Computed values

## 4H-SiC in #186, gold atom occupying a carbon lattice site, polytype 4H, h site of the C sublattice, defect charge +1
PBEsol (partly with r2SCAN force constants) + T-matrix results
remark: not checked against measurements; the defect's scattering is probably a little low; a weak resonance can come from the cell's size; from a small supercell, whose images affect the defect strongly
resonant phonon-scattering frequency: 1.5 THz